{"compound": "O2 adsorbed on Ru(0001) precovered with 2.0 CH2CHCHCH2 per nm²", "system": "1.02 nm² cell", "method": "rev-vdW-DF2", "remark": "an adsorbed state may be short-lived", "net Bader charge on the adsorbate [e]": -0.89, "work function change on adsorption [eV]": 0.32, "highest harmonic wavenumber of the adsorbate [cm-1]": 637}
{"compound": "Al(CH3)3I* on Mo(111)", "method": "rev-vdW-DF2", "net Bader charge on the adsorbate [e]": -0.61, "work function change on adsorption (one adsorbate per 1.2 nm²) [eV]": -0.37, "highest harmonic wavenumber of the adsorbate [cm-1]": 3009}